Computed values

## amorphous ZrO2 between TiN(001) electrodes with 5.2 more O per nm², O atom (bonded to 1 H at 0.98 Å, 1 Ti at 2.18 Å and 2 Zr at 2.32 to 2.50 Å; bonded to the added H; 2.0 Å into the amorphous ZrO2 from the electrode's outer plane) at interstitial H (2.0 Å into the amorphous ZrO2 from the electrode's outer plane) in a stack
PBEsol ΔSCF on r2SCAN geometries results
remark: atoms' shifts narrowly missed their lab check; one small model of the interface; the shift's zero is unsure by a few tenths of an eV
O 1s XPS peak shift toward higher binding energy relative to the mean line of defect-free a-ZrO2 at 3–5.5 Å from the metal: 1.56 eV
O 1s core-level shift in the initial-state approximation, referenced to the average over sites 3–5.5 Å from the metal in defect-free a-ZrO2: 1.08 eV
final-state term of ΔE_B(O 1s) relative to the mean E_B at 3–5.5 Å from the metal in defect-free amorphous ZrO2: 0.48 eV